First-principles data

Calculations on FrBaTaS$_4$ (#11) with r2SCAN+rVV10 yield a b-axis hole effective mass of 0.66 m₀, a hole effective mass at 2 degrees from the crystallographic a direction of 3.2 m₀ and a hole effective mass at 2 degrees from the direction perpendicular to the ab plane of 26 m₀.

With r2SCAN shifted to the HSE06 gap, we obtain for Ac$_6$MoO$_{12}$ (#148) a photon energy at which the direct absorption coefficient reaches 1 μm⁻¹ of 3.67 eV, a calculated onset–gap separation (E$_{onset}$ − E$_{gap}$) of 0.07 eV, a photon energy at which the direct absorption coefficient reaches 10 μm⁻¹ of 3.89 eV, an α$_{direct}$ at λ = 589 nm of 0.00 per μm and an ideal solar conversion efficiency of a 0.5 micron thick PV cell without phonon-assisted absorption of 0.7 %.

Calculations on M'-fergusonite HoTaO$_4$ with DFT-r2SCAN yield an incompressibility of 164 GPa.

Calculations on CaTiTeO$_6$ (#149) with GW (G0W0 from r2SCAN) yield a calculated smallest direct gap of 5.31 eV, a quasiparticle weight at the valence band maximum of 0.75, a Z factor at the conduction band edge of 0.77, a calculated band gap with SOC of 4.98 eV and a calculated smallest direct gap including spin–orbit coupling (SOC) of 5.30 eV.

With DFT-HSE06, we obtain for LaNp$_4$O$_{12}$ (#12) a calculated band-gap energy of 1.98 eV.

Calculations on TlV$_2$Cl$_6$ (#12) with r2SCAN+U+rVV10 yield a mean Bader atomic volume of thallium of 32.5 Å^3, a mean Bader atomic volume of vanadium of 10.2 Å^3 and a mean Bader atomic volume of chlorine of 29.9 Å^3.

With DFT-r2SCAN, we obtain for MnAu4 (Immm) a volume-normalised absorption cross-section of a small spherical particle in water over 400–700 nm of 20 μm²/μm³ and a volume-normalised absorption cross-section of a small spherical particle in water over 700–1350 nm of 5.4 μm²/μm³.

With DFT-r2SCAN, we obtain for HfCo$_3$B (#221) a Hf 5d PDOS at E$_F$ (states/eV/Hf atom) of 0.037, a Co 3d PDOS at E$_F$ (states/eV/Co atom) of 0.38 and a B 2p PDOS at E$_F$ (states/eV/B atom) of 0.042.

With r2SCAN+rVV10, we obtain for NH$_4$AlF$_4$ (#135) a mean Bader atomic volume of nitrogen of 13.7 Å^3, a mean Bader atomic volume of hydrogen of 2.4 Å^3, a mean Bader atomic volume of aluminum of 3.0 Å^3 and a mean Bader atomic volume of fluorine of 13.3 Å^3.

Calculations on Sc6CrS8 (I4/mmm) with DFT-r2SCAN yield a number of 3d electrons per scandium atom in filled states of 1.9, a number of 3d electrons per chromium atom in filled states of 4.8, an E$_F$-referenced center of mass of the occupied Cr 3d partial DOS of -2.70 eV, a number of 3p electrons per sulfur atom in filled states of 4.8 and an E$_F$-referenced center of mass of the occupied S 3p partial DOS of -5.06 eV.

Experiment gives KCuZnS2 (tetragonal, I4/mmm) a density of 3.78 g/cm³ (calculated from X-ray cell). With DFT-r2SCAN, we obtain for KCuZnS$_2$ (#67) an E$_{hull}$ of 29 meV/atom, an atomization energy per atom of 3.32 eV per atom and a ρ of 3.49 g/cc.

Calculations on Mg$_2$Ni$_2$RuZn$_5$ (#127) with DFT-r2SCAN yield a local magnetic moment on Ni of 0.11 μB and a local magnetic moment on Ru of 0.92 μB.

With DFT-r2SCAN, we obtain for Ca2LaGeN (P4/mmm) a Ca 3d PDOS at E$_F$ (states/eV/Ca atom) of 0.009, a La 5d PDOS at E$_F$ (states/eV/La atom) of 0.028, a La 4f PDOS at E$_F$ (states/eV/La atom) of 0.007, a Ge 4s PDOS at E$_F$ (states/eV/Ge atom) of 0.00, a Ge 4p PDOS at E$_F$ (states/eV/Ge atom) of 0.050 and a N 2p PDOS at E$_F$ (states/eV/N atom) of 0.001.

Calculations on LaNi$_2$B$_2$ (#15) with DFT-r2SCAN yield a mean imaginary dielectric constant ε₂ due to interband transitions at wavelengths of 800 to 2500 nm of 30.

With r2SCAN+rVV10, we obtain for Rh$_2$AsTe (#99) a g(E$_F$) of 0.32 per eV per atom.

With DFT-r2SCAN, we obtain for GdNi9In2 (P4/mbm) a Gd 5d PDOS at E$_F$ (states/eV/Gd atom) of 0.31, a Gd 4f PDOS at E$_F$ (states/eV/Gd atom) of 0.034, a Ni 3d PDOS at E$_F$ (states/eV/Ni atom) of 0.81, an In 5s PDOS at E$_F$ (states/eV/In atom) of 0.061 and an In 5p PDOS at E$_F$ (states/eV/In atom) of 0.25.

Calculations on La$_4$Ag$_2$Au$_5$ (#10) with DFT-r2SCAN yield a number of 5d electrons per lanthanum atom in filled states of 2.2, an E$_F$-referenced center of mass of the occupied La 5d partial DOS of -2.58 eV, a number of 4f electrons per lanthanum atom in filled states of 0.2, an E$_F$-referenced center of mass of the occupied La 4f partial DOS of -2.43 eV, a number of 4d electrons per silver atom in filled states of 9.8 and an E$_F$-referenced center of mass of the occupied Ag 4d partial DOS of -5.14 eV.

Calculations on RhSbSe (#29) with DFT-r2SCAN yield an E(VB) − E(VB−1) of 0.19 eV.

With DFT-r2SCAN, we obtain for CaY$_3$Ag$_4$ (#123) an interband ε$_2$ at 3 eV of 5.3 and an interband ε$_2$ at 5 eV of 4.4.

With r2SCAN+rVV10, we obtain for Rb$_2$NaTlBr$_6$ (#14) a barycentre of the filled part of the Br 4p band referenced to the valence band edge E$_v$ of -0.84 eV.

Calculations on BaAg$_5$Se$_4$ (#71) with r2SCAN+rVV10 yield an elastic constant C$_{11}$ of 86.6 GPa, an elastic constant C$_{12}$ of 63.9 GPa, an elastic constant C$_{13}$ of 33.1 GPa, an elastic constant C$_{22}$ of 91.9 GPa, an elastic constant C$_{23}$ of 40.3 GPa and an elastic constant C$_{33}$ of 61.8 GPa.

Calculations on BaMg$_4$AuZn$_2$ (#166) with DFT-r2SCAN yield a volume per atom of 24.2 A^3/atom.

With DFT-r2SCAN, we obtain for YRhSn (#62) a ⟨q$_{Bader}$⟩(Y) of 1.68 e, a ⟨q$_{Bader}$⟩(Rh) of -1.31 e and a ⟨q$_{Bader}$⟩(Sn) of -0.37 e.

Calculations on FeRhSbO6 (P-31c) with r2SCAN+U yield an incompressibility of 190 GPa.